Computed values

gas-phase reaction MoCl4(OiPr) → MoCl4 + OiPr | PBE0-D3(BJ) (remark: not checked against measurements) | bond dissociation enthalpy at 298 K: 226.2 kJ/mol | reaction entropy at 298 K and 1 bar: 173 J/(mol K)
gas-phase reaction BCl2(NMe2) → BCl(NMe2) + Cl | a collision-limit estimate on PBE0-D3(BJ) (remark: not checked against measurements) | log10 of an upper bound on the high-pressure rate constant in s⁻¹ (200 °C): -36.9 | log10 of an upper bound on the high-pressure rate constant in s⁻¹ (300 °C): -27.4 | log10 of an upper bound on the high-pressure rate constant in s⁻¹ (400 °C): -20.8